monoclinic C4Te6 in P2_1/c
functional: MGGAC
electron effective mass: 0.74 m_e

monoclinic Ga2AlSb3 in Cm
functional: mBJ
electron effective mass: 0.08 m_e

rhombohedral Cs3Rb2CuSbAs in R3m
functional: r²SCAN
electron effective mass: 0.23 m_e

CdGeO3 in R-3c, on the lattice of ZnGeO3
functional: PBEsol
electron effective mass: 0.22 m_e

CdMnS2 in Cm, +1% biaxial strain in the (100) plane, other dimensions held
functional: PBEsol
electron effective mass: 0.24 m_e

MgCd3Zn2Se6 in Cm, -0.5% biaxial strain in the (001) plane
functional: r²SCAN
electron effective mass: 0.13 m_e

tetragonal K2TeF2Cl4 in I4/mmm
functional: WC
electron effective mass: 0.87 m_e

Pb4CdSe2Te3 in R3m
functional: r²SCAN
electron effective mass: 0.19 m_e